Calculated properties

Crystal; Symmetry; Theory; Enthalpy of mixing ΔH_mix from the C2 end members Mg2Si2PAs3 and Mg2Ge2PAs3 [meV per atom]
Mg4SiGe3P2As6; P1; HSE; 0.579